Relaxed structures from a DFT study of C on N's site at the perfect basal screw dislocation in AlN (P63mc)

They can include metastable forms and reference structures, such as a clean host or a free molecule. Learned potentials proposed many of the starting structures, and made any amorphous part.

The defect in the dipole's cell (Al288CN287, charge +3), relaxed in r2SCAN:
576
Lattice="16.2484 -14.9327 1.5532 16.1962 14.9327 -1.5536 0 0 12.4276" pbc="T T T"
N 22.736 7.171 -0.686
Al 10.163 7.73 -0.563
Al 20.943 7.787 -0.504
N 20.944 9.677 -0.47
N 20.966 4.675 -0.42
Al 11.962 5.274 -0.381
N 11.952 7.171 -0.426
N 17.345 7.175 -0.382
Al 15.55 7.764 -0.361
N 15.548 9.659 -0.353
Al 11.982 10.223 -0.413
Al 17.341 10.259 -0.358
N 15.559 4.684 -0.29
Al 17.346 5.283 -0.314
N 17.331 12.154 -0.283
N 11.933 2.203 -0.172
N 17.343 2.188 -0.154
Al 15.542 12.737 -0.247
Al 15.543 2.788 -0.15
N 15.57 -0.298 0.106
Al 11.959 0.299 0.149
Al 17.35 0.293 0.075
N 20.996 -0.388 0.155
N 3.771 2.218 0.184
Al 29.052 2.792 0.19
N 11.958 -2.788 0.349
Al 15.547 -2.196 0.257
N 10.2 -0.291 0.344
Al 20.842 -2.289 0.363
N 25.419 2.181 0.358
Al 10.174 -2.177 0.494
Al 7.442 2.807 0.514
N 10.154 -5.261 0.615
Al 22.818 -0.541 0.573
N 7.438 4.716 0.583
Al 25.439 5.267 0.591
Al 22.71 -4.757 0.744
N 22.753 -2.616 0.652
Al 23.644 7.784 0.845
Al 6.537 -4.649 0.915
N 23.644 4.607 0.901
N 26.428 -5.304 0.996
N 6.523 -2.754 0.953
Al 23.683 2.715 1.035
Al 9.232 5.269 0.97
N 9.222 7.179 0.966
Al 26.444 -2.231 1.14
Al 20.039 5.292 1.148
N 20.041 7.176 1.061
Al 12.861 7.749 1.139
N 12.864 9.644 1.142
Al 20.034 10.266 1.103
N 28.212 -2.815 1.238
Al 4.733 -2.182 1.169
N 9.179 2.211 1.229
N 12.863 4.687 1.196
N 18.259 4.681 1.241
Al 14.657 5.275 1.249
N 14.653 7.17 1.193
Al 18.242 7.772 1.162
N 18.243 9.665 1.184
Al 14.659 10.241 1.209
Al 6.48 0.342 1.303
N 20.052 2.17 1.289
N 14.651 12.136 1.294
Al 18.232 12.746 1.28
N 4.718 -0.284 1.376
N 26.481 -0.342 1.354
N 14.641 2.194 1.418
Al 12.85 2.792 1.368
Al 18.234 2.789 1.372
N 31.775 -0.296 1.452
Al 1.12 0.304 1.469
Al 28.244 0.286 1.469
N 18.286 -0.305 1.649
Al 14.655 0.295 1.639
N 14.635 -12.742 1.677
Al 18.235 -12.132 1.702
N 12.878 -0.295 1.716
Al 20.067 0.289 1.658
N 28.155 2.18 1.739
N 18.246 -10.231 1.843
N 14.654 -2.788 1.826
Al 18.233 -2.205 1.835
Al 4.679 2.815 1.781
N 12.852 -10.252 1.914
Al 14.65 -9.654 1.854
Al 20.035 -9.641 1.934
N 14.641 -7.76 1.914
Al 18.229 -7.176 1.932
N 18.236 -5.278 1.918
Al 14.643 -4.683 1.911
Al 12.861 -2.191 1.874
Al 9.221 0.287 1.889
N 6.438 2.2 1.937
Al 26.396 2.801 1.925
N 20.038 -7.739 2.019
Al 12.85 -7.162 1.982
N 12.854 -5.273 1.991
Al 20.013 -4.71 2.023
N 20.034 -2.814 1.95
N 9.234 -2.762 2.092
N 23.824 -0.446 2.136
N 26.363 4.675 2.103
Al 6.501 5.27 2.135
N 9.231 -7.772 2.158
N 23.692 -5.251 2.248
Al 9.244 -4.658 2.182
Al 23.682 -7.186 2.265
N 7.452 -5.255 2.441
Al 23.775 -2.318 2.353
N 22.737 7.161 2.414
Al 25.522 -4.736 2.536
Al 7.454 -2.168 2.496
Al 22.734 5.268 2.48
Al 10.155 7.737 2.545
N 25.528 -2.846 2.643
N 22.689 2.115 2.643
N 10.165 4.692 2.561
Al 20.943 7.775 2.6
N 20.944 9.669 2.635
N 3.825 -2.773 2.723
N 7.501 -0.274 2.71
N 20.947 4.68 2.691
Al 11.959 5.273 2.726
N 11.947 7.169 2.683
N 17.346 7.173 2.722
Al 15.551 7.762 2.746
Al 11.964 10.219 2.692
Al 29.118 -2.215 2.825
Al 10.159 2.802 2.774
Al 20.928 2.792 2.826
N 15.556 4.683 2.815
Al 17.344 5.281 2.79
N 15.551 9.656 2.759
Al 17.343 10.256 2.75
N 17.334 12.151 2.826
Al 25.504 0.246 2.908
N 11.935 2.198 2.933
N 17.339 2.188 2.944
Al 15.546 12.735 2.866
N 2.024 -0.288 2.997
N 29.121 -0.318 2.992
Al 3.806 0.32 2.979
Al 30.898 0.293 3.037
Al 15.54 2.787 2.953
N 17.336 -12.73 3.231
Al 15.549 -12.142 3.247
N 15.57 -0.298 3.207
Al 17.351 0.294 3.174
N 20.981 -0.332 3.265
Al 11.959 0.296 3.254
N 3.772 2.212 3.293
Al 29.072 2.794 3.304
N 15.548 -10.246 3.391
Al 17.341 -9.652 3.405
N 17.344 -2.791 3.389
Al 15.548 -2.196 3.363
N 10.2 -0.294 3.448
Al 22.73 0.301 3.43
N 25.41 2.152 3.439
N 20.951 -10.214 3.485
Al 11.962 -9.645 3.497
N 11.942 -7.756 3.542
N 17.337 -7.756 3.477
Al 15.541 -7.169 3.468
N 15.545 -5.274 3.465
Al 17.331 -4.689 3.465
N 11.957 -2.791 3.454
Al 20.955 -2.231 3.506
Al 20.947 -7.184 3.596
N 20.959 -5.28 3.571
Al 11.95 -4.681 3.551
Al 10.174 -2.178 3.6
Al 7.445 2.796 3.624
Al 10.15 -7.158 3.694
N 10.154 -5.265 3.717
N 7.442 4.697 3.694
Al 25.45 5.29 3.7
N 22.751 -7.752 3.778
Al 22.748 -4.723 3.8
N 22.742 -2.829 3.788
Al 23.644 7.782 3.947
Al 6.536 -4.653 4.021
N 23.662 4.676 4.02
N 26.41 -5.299 4.095
N 6.523 -2.757 4.059
Al 23.673 2.796 4.069
Al 9.233 5.262 4.074
N 9.221 7.165 4.073
Al 26.442 -2.228 4.248
Al 20.027 5.293 4.245
N 20.035 7.181 4.167
Al 12.857 7.752 4.245
N 12.857 9.646 4.248
Al 20.033 10.265 4.208
N 28.211 -2.819 4.348
Al 4.733 -2.184 4.277
N 9.182 2.202 4.338
N 12.86 4.687 4.303
N 18.243 4.689 4.35
N 14.649 7.171 4.3
Al 18.24 7.773 4.268
N 18.241 9.666 4.293
Al 14.651 10.243 4.314
N 26.457 -0.341 4.411
Al 6.48 0.338 4.413
N 20.005 2.182 4.407
Al 14.652 5.276 4.355
N 14.641 12.139 4.403
Al 18.232 12.746 4.389
N 4.718 -0.286 4.485
N 14.637 2.194 4.522
Al 12.847 2.791 4.473
Al 18.218 2.795 4.478
N 31.786 -0.299 4.572
Al 1.126 0.304 4.582
Al 28.213 0.283 4.556
Al 14.651 0.295 4.74
N 14.653 -12.741 4.789
Al 18.237 -12.134 4.81
N 12.875 -0.297 4.821
N 18.255 -0.306 4.755
Al 20.025 0.297 4.754
N 28.15 2.182 4.838
N 14.652 -2.789 4.93
Al 18.241 -2.205 4.934
Al 4.68 2.812 4.889
N 12.861 -10.249 5.023
N 18.246 -10.235 4.95
Al 14.655 -9.652 4.961
Al 20.036 -9.645 5.041
N 14.643 -7.758 5.02
Al 18.237 -7.172 5.038
N 18.246 -5.274 5.022
Al 14.643 -4.683 5.016
N 20.038 -2.796 5.046
Al 12.86 -2.192 4.979
Al 9.222 0.284 4.995
N 6.439 2.195 5.049
Al 26.381 2.795 4.998
N 20.037 -7.749 5.128
Al 12.851 -7.162 5.088
N 12.853 -5.272 5.097
Al 20.034 -4.696 5.108
N 23.75 -0.327 5.103
N 9.236 -2.762 5.197
N 26.369 4.678 5.205
Al 6.5 5.264 5.238
N 9.239 -7.754 5.265
N 23.69 -5.285 5.346
Al 9.245 -4.66 5.286
Al 23.691 -2.219 5.345
Al 23.677 -7.192 5.365
N 7.453 -5.255 5.546
N 22.731 7.186 5.521
Al 25.487 -4.709 5.623
Al 7.455 -2.171 5.602
Al 22.726 5.299 5.579
Al 10.149 7.747 5.637
N 25.467 -2.803 5.734
N 22.654 2.164 5.71
N 10.165 4.687 5.67
Al 20.937 7.786 5.704
N 20.942 9.677 5.742
N 3.825 -2.773 5.83
N 7.503 -0.277 5.817
N 20.937 4.704 5.798
Al 11.956 5.275 5.833
N 11.942 7.174 5.791
N 17.34 7.18 5.83
Al 11.95 10.229 5.789
Al 29.106 -2.21 5.93
Al 25.461 0.263 5.934
Al 10.16 2.798 5.882
Al 20.894 2.815 5.918
N 15.548 4.687 5.923
Al 17.334 5.288 5.895
Al 15.546 7.766 5.852
N 15.546 9.661 5.865
Al 17.338 10.259 5.856
N 17.326 12.155 5.934
N 11.937 2.197 6.042
Al 15.536 12.739 5.972
N 2.024 -0.288 6.111
N 29.1 -0.312 6.093
Al 3.806 0.321 6.09
Al 30.882 0.294 6.141
N 17.318 2.192 6.052
Al 15.528 2.791 6.06
N 17.341 -12.731 6.342
N 15.552 -0.3 6.312
Al 17.326 0.296 6.273
Al 15.556 -12.141 6.359
N 20.942 -0.307 6.365
Al 11.961 0.295 6.361
Al 22.684 0.343 6.431
N 3.772 2.215 6.404
Al 29.065 2.795 6.403
N 15.552 -10.245 6.5
Al 17.343 -9.651 6.511
N 17.339 -2.793 6.489
Al 15.544 -2.197 6.466
N 25.393 2.174 6.526
N 20.951 -10.221 6.592
Al 11.965 -9.644 6.602
N 11.944 -7.753 6.649
N 17.338 -7.755 6.581
Al 15.542 -7.168 6.573
N 15.544 -5.274 6.57
Al 17.331 -4.688 6.563
N 11.959 -2.787 6.561
Al 20.945 -2.21 6.599
N 10.2 -0.291 6.556
Al 20.95 -7.178 6.695
N 20.962 -5.273 6.673
Al 11.952 -4.677 6.657
Al 10.174 -2.177 6.706
Al 7.446 2.803 6.735
Al 10.155 -7.147 6.799
N 10.156 -5.256 6.824
N 7.44 4.707 6.807
Al 25.452 5.306 6.792
N 22.746 -7.764 6.885
Al 22.752 -4.687 6.853
N 22.739 -2.779 6.868
Al 6.536 -4.652 7.127
Al 23.656 2.839 7.096
N 23.662 4.711 7.112
Al 23.645 7.794 7.051
N 26.396 -5.282 7.188
N 6.524 -2.756 7.166
Al 9.233 5.266 7.176
N 9.219 7.171 7.171
Al 26.403 -2.211 7.329
Al 20.014 5.315 7.343
N 20.03 7.198 7.274
Al 12.855 7.758 7.348
N 12.851 9.656 7.348
Al 20.031 10.268 7.315
N 28.181 -2.807 7.45
Al 4.734 -2.184 7.383
N 9.183 2.208 7.449
N 12.859 4.688 7.411
N 14.647 7.175 7.408
Al 18.234 7.781 7.375
N 18.238 9.672 7.399
Al 14.647 10.249 7.418
N 26.41 -0.319 7.494
Al 6.481 0.341 7.519
N 19.979 2.2 7.513
N 18.235 4.697 7.454
Al 14.652 5.278 7.464
N 14.623 12.148 7.509
Al 18.231 12.749 7.493
N 4.721 -0.286 7.593
Al 28.178 0.289 7.643
N 14.638 2.196 7.636
Al 12.847 2.792 7.583
Al 18.198 2.804 7.578
N 31.767 -0.296 7.682
Al 1.115 0.305 7.69
Al 19.974 0.312 7.834
N 14.648 -12.74 7.894
Al 18.237 -12.133 7.92
N 12.875 -0.294 7.932
N 18.223 -0.308 7.853
Al 14.651 0.295 7.852
N 28.138 2.187 7.937
N 14.651 -2.787 8.037
Al 18.23 -2.206 8.032
Al 4.683 2.822 7.997
N 12.862 -10.247 8.13
N 18.246 -10.233 8.059
Al 14.656 -9.652 8.068
Al 20.036 -9.643 8.142
N 14.644 -7.758 8.127
Al 18.233 -7.172 8.141
N 18.236 -5.275 8.126
Al 14.643 -4.682 8.121
N 20.028 -2.8 8.14
Al 12.859 -2.189 8.086
Al 9.223 0.287 8.104
Al 26.377 2.812 8.068
N 20.034 -7.747 8.229
Al 12.852 -7.16 8.195
N 12.853 -5.27 8.205
Al 20.018 -4.694 8.188
N 23.712 -0.291 8.238
N 6.439 2.201 8.158
N 9.237 -2.758 8.305
N 26.366 4.69 8.303
Al 6.506 5.287 8.348
N 9.241 -7.741 8.368
Al 23.679 -7.189 8.446
N 23.683 -5.279 8.426
Al 9.246 -4.654 8.393
Al 23.671 -2.18 8.426
N 22.73 7.199 8.628
N 7.454 -5.245 8.654
Al 25.48 -4.697 8.714
Al 7.455 -2.169 8.709
N 22.627 2.27 8.729
Al 22.719 5.319 8.67
Al 10.156 7.741 8.727
N 25.442 -2.788 8.843
N 10.161 4.704 8.781
Al 20.934 7.79 8.813
N 3.824 -2.77 8.936
N 7.504 -0.274 8.924
N 20.926 4.739 8.899
Al 11.959 5.276 8.94
N 11.943 7.174 8.896
N 17.343 7.181 8.941
N 20.94 9.68 8.85
Al 11.957 10.241 8.888
Al 29.082 -2.204 9.027
Al 25.411 0.297 9.002
Al 10.158 2.808 8.992
Al 20.871 2.869 8.992
N 15.554 4.687 9.032
Al 17.34 5.289 9.007
Al 15.548 7.768 8.959
N 15.545 9.663 8.967
Al 17.338 10.262 8.962
N 17.326 12.157 9.038
Al 15.536 12.74 9.073
N 2.024 -0.285 9.214
N 29.046 -0.304 9.202
Al 3.806 0.325 9.194
Al 30.855 0.293 9.249
N 11.934 2.202 9.151
N 17.332 2.191 9.17
Al 15.535 2.79 9.173
N 15.559 -0.298 9.427
N 20.882 -0.318 9.424
Al 17.336 0.294 9.39
Al 22.536 0.492 9.388
N 17.334 -12.729 9.45
Al 15.546 -12.143 9.466
Al 11.96 0.298 9.47
N 3.772 2.221 9.508
Al 29.046 2.789 9.508
N 15.549 -10.246 9.609
Al 17.34 -9.651 9.618
N 17.336 -2.79 9.595
Al 15.541 -2.195 9.574
N 25.402 2.193 9.611
N 20.957 -10.201 9.702
Al 11.965 -9.641 9.706
N 17.336 -7.755 9.688
Al 15.539 -7.168 9.681
N 15.543 -5.273 9.678
Al 17.329 -4.689 9.669
N 11.96 -2.785 9.67
Al 20.924 -2.205 9.681
N 10.201 -0.29 9.666
N 11.945 -7.751 9.756
Al 20.933 -7.185 9.795
N 20.928 -5.283 9.768
Al 11.953 -4.675 9.765
Al 10.174 -2.176 9.815
Al 7.445 2.81 9.839
Al 10.157 -7.141 9.904
N 10.157 -5.252 9.932
Al 22.687 -4.727 9.872
N 7.441 4.722 9.911
Al 25.463 5.319 9.894
N 22.754 -7.712 9.999
N 22.724 -2.789 9.954
Al 23.714 2.891 10.059
Al 6.535 -4.651 10.235
N 23.666 4.726 10.206
Al 23.644 7.79 10.162
N 26.401 -5.289 10.278
N 6.523 -2.754 10.273
Al 9.228 5.285 10.284
N 9.209 7.22 10.278
Al 26.37 -2.202 10.434
N 20.036 7.193 10.391
N 12.851 9.657 10.449
Al 20.032 10.27 10.423
Al 4.734 -2.181 10.489
N 12.863 4.688 10.517
Al 20.03 5.314 10.461
N 14.649 7.175 10.514
Al 12.858 7.757 10.453
Al 18.238 7.781 10.485
N 18.24 9.672 10.505
Al 14.652 10.247 10.524
N 28.158 -2.785 10.557
Al 6.481 0.344 10.623
N 9.18 2.212 10.554
N 20.04 2.176 10.626
N 18.256 4.686 10.566
Al 14.655 5.278 10.572
N 14.635 12.144 10.61
Al 18.231 12.749 10.598
N 4.72 -0.283 10.697
N 26.255 -0.298 10.66
N 14.64 2.195 10.745
Al 12.85 2.793 10.69
Al 18.224 2.791 10.693
N 31.768 -0.295 10.776
Al 1.115 0.306 10.79
Al 28.146 0.285 10.764
N 14.631 -12.742 11.002
Al 18.235 -12.131 11.025
N 12.877 -0.293 11.041
N 18.262 -0.306 10.977
Al 14.654 0.296 10.963
Al 20.034 0.283 10.964
N 14.654 -2.786 11.148
Al 18.218 -2.206 11.137
N 28.111 2.177 11.052
Al 4.682 2.823 11.103
N 12.852 -10.253 11.239
N 18.247 -10.229 11.165
Al 14.649 -9.654 11.176
N 14.641 -7.759 11.235
N 18.233 -5.277 11.237
Al 14.643 -4.682 11.23
N 20.016 -2.814 11.225
Al 12.861 -2.189 11.196
Al 9.222 0.289 11.212
Al 26.357 2.82 11.189
Al 20.035 -9.637 11.254
N 20.034 -7.734 11.342
Al 12.85 -7.16 11.303
Al 18.225 -7.174 11.25
N 12.853 -5.271 11.313
Al 20.011 -4.709 11.298
N 6.439 2.204 11.26
N 9.236 -2.76 11.414
C 23.029 0.841 11.408
N 26.353 4.684 11.413
N 9.242 -7.736 11.474
Al 9.245 -4.658 11.503
Al 23.712 -2.952 11.515
Al 6.503 5.292 11.451
Al 23.674 -7.153 11.562
N 23.671 -5.052 11.562
N 7.452 -5.249 11.764
Al 7.454 -2.167 11.815
N 22.81 2.107 11.81
Al 22.748 5.287 11.799
Al 25.596 -4.759 11.857
N 10.162 4.708 11.88
N 3.824 -2.77 12.043
N 25.498 -2.838 11.965
N 7.502 -0.272 12.03
Al 29.099 -2.206 12.133
Al 10.157 2.81 12.094
Al 20.871 2.82 12.126
N 2.023 -0.285 12.316
N 29.073 -0.306 12.289
Al 3.806 0.323 12.298
Al 30.872 0.294 12.345
Al 25.632 0.367 12.332
N 17.332 -12.728 12.553
Al 15.544 -12.142 12.568
N 15.547 -10.247 12.714
Al 17.339 -9.652 12.725
N 17.348 -2.789 12.711
N 20.957 -10.199 12.807
Al 11.959 -9.643 12.816
N 17.335 -7.756 12.797
Al 15.538 -7.169 12.788
N 15.544 -5.273 12.786
Al 17.33 -4.689 12.783
N 11.94 -7.755 12.864
Al 20.933 -7.174 12.911
N 20.947 -5.245 12.894
Al 11.951 -4.679 12.873
Al 10.151 -7.152 13.02
N 22.754 -7.697 13.088
